* CsK₂ScP₂O₈ (space group P-3m1), point defect Hᵢ⁰, 28-atom cell: r2SCAN+rVV10 (remark: doubtful) net spin moment of the cell 1 μB